DFT results

When a free-standing 0.42 nm diameter [001] nanowire of ZrSi2 (Cmcm) (3 atoms per repeat, as ZrSi2, in a competing spin state with moments of up to 0.43 μB that sum to 0.45 μB) is calculated with PBEsol on rescaled r2SCAN geometries (remark: not checked against measurements; another spin state competes), the Sharvin conductance per unit area for current along the wire axis at 300 K is 1.18 ×10¹⁵ S/m².